1. monoclinic NiPS₄ (space group C2/m): DFT (LDA) net magnetic moment μ 0.0 μB per atom
2. orthorhombic FeSe (space group Cmme), +0.75% biaxial strain in the (001) plane: DFT (LDA) net magnetic moment μ 0.0 μB per atom
3. tetragonal HfO₆RuSr₂ (space group P4/mcc), -1.2% biaxial strain in the (001) plane: DFT-PBE (remark: doubtful) net magnetic moment μ 0.2 μB per atom
4. tetragonal CaMnO₂S (space group P4/mmm): DFT-PBE net magnetic moment μ 0.0 μB per atom
5. orthorhombic MnSe₄SrTi (space group Imma), -3% biaxial strain in the (001) plane: DFT-PBEsol net magnetic moment μ 0.7 μB per atom
6. rhombohedral LiMg₂Mn₃O₈ (space group R3m), -3.6% biaxial strain in the (0001) plane: DFT-PBEsol net magnetic moment μ 0.6 μB per atom
7. trigonal Br₄CuIn (space group P3m1): optB88-vdW net magnetic moment μ 0.0 μB per atom
8. monoclinic BiF₂FeO₂ (space group C2/c): DFT-r2SCAN net magnetic moment μ 0.0 μB per atom
9. tetragonal AgInMn₂Te₄ (space group I4̄2m): DFT-PBE net magnetic moment μ 0.0 μB per atom
10. rhombohedral Bi₂FeO₆Ru (space group R3), +1.6% uniaxial strain along [0001]: DFT-r2SCAN net magnetic moment μ 0.5 μB per atom
11. tetragonal CuKN₂V (space group P4̄m2): WC net magnetic moment μ 0.2 μB per atom
12. monoclinic CoNi₃O₄ (space group P2/m), +0.75% uniaxial strain along [100]: PBE+U net magnetic moment μ 0.1 μB per atom
13. AgCrHfS4 (space group P2/m), +0.8% uniaxial strain along [100]: DFT-PBE net magnetic moment μ 0.4 μB per atom
14. monoclinic Si₈Ti₃W₄Zr (space group Pm), +1.5% uniaxial strain along [100], other dimensions held: DFT-r2SCAN net magnetic moment μ 0.0 μB per atom
15. tetragonal CoMnO₆Sb (space group P4₂nm): PBE+U net magnetic moment μ 0.8 μB per atom
16. VCrS4 (space group P-6m2), on the lattice of MoCrS4: rVV10 net magnetic moment μ 0.1 μB per atom
17. MgMnF4 (space group Cmmm): RPBE net magnetic moment μ 0.8 μB per atom
18. Fe2Pd (space group P-6m2): DFT-r2SCAN net magnetic moment μ 2.1 μB per atom
19. orthorhombic KO₃V (space group Pbcm): DFT-r2SCAN net magnetic moment μ 0.0 μB per atom
20. cubic Co₃NZn (space group Pm3̄m): DFT-PBEsol net magnetic moment μ 0.6 μB per atom
21. orthorhombic Cu₆NiO₄ (space group P2₁2₁2): PBE+U net magnetic moment μ 0.2 μB per atom
22. tetragonal MnNi₆Pt (space group P4/mmm), at 20 GPa: DFT (LDA) net magnetic moment μ 0.7 μB per atom
23. orthorhombic CoMnNiPt (space group Pmmm), +4.5% biaxial strain in the (001) plane, other dimensions held: vdW-DF2 net magnetic moment μ 1.7 μB per atom
24. cubic CoIn₂O₄ (space group Fd3̄m): DFT-r2SCAN net magnetic moment μ 0.0 μB per atom
25. cubic Laves phase Co₂Sc: DFT-r2SCAN net magnetic moment μ 0.7 μB per atom
26. trigonal IMn₂P (space group P3m1): DFT-PBEsol (remark: not the ground state) net magnetic moment μ 1.9 μB per atom
27. CuF₂, isolated sheet: DFT (LDA) net magnetic moment μ 0.3 μB per atom
28. tetragonal Mn₂O₅Sr₂ (space group P4/mmm), spins ferromagnetic: LAK net magnetic moment μ 0.8 μB per atom
29. hexagonal CoCu₃ (space group P6₃/mmc): DFT-r2SCAN net magnetic moment μ 0.4 μB per atom
30. orthorhombic O₄TaTi (space group Cmmm): DFT-PBE net magnetic moment μ 0.1 μB per atom
31. orthorhombic Nb₂O₈TaV (space group Cmm2): DFT (LDA) net magnetic moment μ 0.2 μB per atom
32. trigonal AsCaMn₂P (space group P3m1), at 4 GPa: DFT-PBEsol net magnetic moment μ 0.0 μB per atom